non-crystalline In–Ga–Zn oxide with [In]:[Ga]:[Zn] = 1:1:4, Zn atom (neighbours O at 1.94, 1.97 and 2.00 Å; nearest metal Zn at 2.95 Å; 1.91 Å from the defect) with the most spin in its sphere at an O vacancy (charge +1; the missing O was bonded to 4 Zn; nearest metals Zn at 1.8 Å, Zn at 1.9 Å, Zn at 2.0 Å, Zn at 3.0 Å and Zn at 3.3 Å) by r2SCAN meta-GGA (remark: a learned potential made the glass; it may ionize in a larger cell; this form is never the stable one in HSE06) -> integrated s spin density within the atom's PAW sphere 0.086 electrons, on-site p spin magnetisation within the PAW radius 0.053 electrons, d-orbital spin population in the atom's PAW sphere -0.008 electrons
amorphous-phase InGaZnO4, O atom (neighbours Zn at 1.87 Å (which has 4 O), Zn at 1.90 Å (3 O), In at 2.04 Å (6 O); 3.32 Å from the defect) at an O vacancy (charge +1; the missing O was bonded to 2 In and 2 Zn; nearest metals Zn at 1.9 Å, In at 2.1 Å, In at 2.4 Å, Ga at 3.0 Å and Zn at 3.4 Å) by r2SCAN meta-GGA (remark: a learned potential made the glass; it may ionize in a larger cell; this form is never the stable one in HSE06) -> integrated s spin density within the atom's PAW sphere 0.006 electrons, on-site p spin magnetisation within the PAW radius 0.040 electrons
amorphous Ga-Zn mixed oxide with a molar Ga-to-Zn ratio of 1:1, H atom (neighbours Ga at 1.70 Å (which has 3 O), Ga at 1.73 Å (3 O); nearest O at 2.66 and 2.69 Å) at an O vacancy holding one H (charge 0; as H on metal; the missing O was bonded to 2 Ga and 1 Zn; nearest metals Ga at 1.8 Å, Ga at 2.0 Å, Zn at 2.4 Å, Ga at 3.6 Å and Ga at 3.7 Å) by r2SCAN meta-GGA (remark: a learned potential made the glass; this form is never the stable one in HSE06) -> integrated s spin density within the atom's PAW sphere 0.019 electrons
amorphous In-Ga-Zn oxide (In:Ga:Zn = 2:1:2), In atom (neighbours O at 2.11, 2.11, 2.19, 2.21, 2.23 and 2.59 Å; nearest metal Zn at 2.94 Å; 4.19 Å from the defect) at an O vacancy (charge +1; the missing O was bonded to 2 In and 1 Ga; nearest metals In at 1.7 Å, In at 2.1 Å, Ga at 2.1 Å, Ga at 3.2 Å and Zn at 3.4 Å) by r2SCAN meta-GGA (remark: a learned potential made the glass; it may ionize in a larger cell; this form is never the stable one in HSE06) -> integrated s spin density within the atom's PAW sphere 0.002 electrons, on-site p spin magnetisation within the PAW radius 0.000 electrons, d-orbital spin population in the atom's PAW sphere 0.000 electrons
amorphous In-Zn mixed oxide with a molar In-to-Zn ratio of 5:1, O atom (neighbours In at 2.19 Å (which has 5 O), In at 2.19 Å (6 O), In at 2.23 Å (4 O), In at 2.38 Å (6 O); 2.92 Å from the defect) at an O vacancy (charge +1; the missing O was bonded to 4 In; nearest metals In at 1.9 Å, In at 2.1 Å, In at 2.4 Å, In at 2.9 Å and In at 3.7 Å) by LAK on r2SCAN geometries (remark: a learned potential made the glass; it may ionize in a larger cell; this form is never the stable one in HSE06) -> integrated s spin density within the atom's PAW sphere 0.009 electrons, on-site p spin magnetisation within the PAW radius 0.066 electrons
amorphous Ga-Zn mixed oxide with a molar Ga-to-Zn ratio of 5:1, Ga atom (neighbours O at 1.82, 1.87, 1.92 and 1.98 Å; nearest metal Ga at 2.84 Å; 1.67 Å from the defect) at an O vacancy (charge +1; the missing O was bonded to 3 Ga; nearest metals Ga at 1.7 Å, Ga at 1.7 Å, Ga at 1.9 Å, Ga at 3.2 Å and Zn at 3.3 Å) by r2SCAN meta-GGA (remark: a learned potential made the glass; this form is never the stable one in HSE06) -> integrated s spin density within the atom's PAW sphere 0.031 electrons, on-site p spin magnetisation within the PAW radius 0.030 electrons, d-orbital spin population in the atom's PAW sphere 0.013 electrons
non-crystalline In–Ga–Zn oxide with [In]:[Ga]:[Zn] = 1:3:6, Zn atom (neighbours O at 1.85, 1.88 and 1.92 Å; nearest metal Zn at 2.89 Å; 4.51 Å from the defect) at an O vacancy (charge +1; the missing O was bonded to 2 Ga and 1 Zn; nearest metals Ga at 1.7 Å, Ga at 1.7 Å, Zn at 2.0 Å, Zn at 3.1 Å and Zn at 3.5 Å) by HSE06 on r2SCAN geometries (remark: a learned potential made the glass; this form is never the stable one in HSE06) -> integrated s spin density within the atom's PAW sphere 0.003 electrons, on-site p spin magnetisation within the PAW radius 0.003 electrons, d-orbital spin population in the atom's PAW sphere 0.001 electrons
non-crystalline In–Ga–Zn oxide with [In]:[Ga]:[Zn] = 1:3:2, O atom (neighbours Ga at 1.87 Å (which has 4 O), Zn at 2.01 Å (5 O), In at 2.14 Å (4 O); 5.27 Å from the defect) at an O vacancy holding one H (charge 0; as H on metal; the missing O was bonded to 2 Ga and 1 Zn; nearest metals Ga at 1.9 Å, Zn at 1.9 Å, Ga at 2.5 Å, Ga at 3.2 Å and In at 3.4 Å) by LAK on r2SCAN geometries (remark: a learned potential made the glass; this form is never the stable one in HSE06) -> integrated s spin density within the atom's PAW sphere 0.012 electrons, on-site p spin magnetisation within the PAW radius 0.093 electrons
non-crystalline In–Ga–Zn oxide with [In]:[Ga]:[Zn] = 3:2:1, O atom (neighbours Ga at 1.84 Å (which has 3 O), Zn at 1.93 Å (4 O), In at 2.15 Å (5 O); 3.18 Å from the defect) at an O vacancy (charge +1; the missing O was bonded to 2 In, 1 Ga and 1 Zn; nearest metals Ga at 2.0 Å, Zn at 2.5 Å, In at 2.7 Å, In at 3.1 Å and In at 3.6 Å) by r2SCAN meta-GGA (remark: a learned potential made the glass; it may ionize in a larger cell; this form is never the stable one in HSE06) -> integrated s spin density within the atom's PAW sphere 0.008 electrons, on-site p spin magnetisation within the PAW radius 0.041 electrons
amorphous In-Ga oxide (In:Ga = 2:1), In atom (neighbours O at 2.03, 2.11, 2.11, 2.21 and 2.23 Å; nearest metal Ga at 2.97 Å; 4.57 Å from the defect) at an O vacancy (charge +1; the missing O was bonded to 2 In and 2 Ga; nearest metals In at 1.8 Å, Ga at 2.0 Å, In at 2.3 Å, Ga at 2.8 Å and Ga at 3.4 Å) by LAK on r2SCAN geometries (remark: a learned potential made the glass; it may ionize in a larger cell; this form is never the stable one in HSE06) -> integrated s spin density within the atom's PAW sphere 0.004 electrons, on-site p spin magnetisation within the PAW radius 0.002 electrons, d-orbital spin population in the atom's PAW sphere 0.000 electrons
non-crystalline In–Ga–Zn oxide with [In]:[Ga]:[Zn] = 5:1:3, In atom (neighbours O at 2.06, 2.11, 2.13, 2.14 and 2.33 Å; nearest metal In at 3.16 Å; 5.13 Å from the defect) at an O vacancy (charge +1; the missing O was bonded to 1 Ga and 2 Zn; nearest metals Ga at 1.8 Å, Zn at 2.0 Å, Zn at 2.2 Å, In at 2.9 Å and Ga at 3.4 Å) by HSE06 on r2SCAN geometries (remark: a learned potential made the glass; this form is never the stable one in HSE06) -> integrated s spin density within the atom's PAW sphere 0.002 electrons, on-site p spin magnetisation within the PAW radius 0.001 electrons, d-orbital spin population in the atom's PAW sphere 0.001 electrons
non-crystalline In–Ga–Zn oxide with [In]:[Ga]:[Zn] = 2:1:3, In atom (neighbours O at 2.03, 2.10, 2.30 and 2.44 Å; nearest metal In at 2.99 Å; 1.72 Å from the defect) with the most spin in its sphere at an O vacancy holding one H (charge 0; as H on metal; the missing O was bonded to 2 In, 1 Ga and 1 Zn; nearest metals In at 1.7 Å, In at 1.8 Å, Ga at 2.5 Å, Zn at 2.6 Å and Zn at 3.2 Å) by HSE06 on r2SCAN geometries (remark: a learned potential made the glass; this form is never the stable one in HSE06) -> integrated s spin density within the atom's PAW sphere 0.084 electrons, on-site p spin magnetisation within the PAW radius 0.087 electrons, d-orbital spin population in the atom's PAW sphere 0.014 electrons